First-principles data

Sc2Fe4SiGeC2 (Amm2) | vdW-DF3-opt1 | electronic DOS in a window of about ±0.4 eV centered on the Fermi energy 0.870 states/eV per atom
PdAg5 (Cmmm) | r2SCAN+SOC | electronic DOS in a window of about ±0.2 eV centered on the Fermi energy 0.251 states/eV per atom
HfPtCuIn (F-43m), (110) surface, 4.6 Å film | HSEsol+SOC | E_vac − EF 4.36 eV
ScHfZn2 (Fm-3m), (110) surface, 4.6 Å film | HISS (remark: doubtful: it includes the strain energy of another functional's geometry) | γ_surf 1.51 J/m2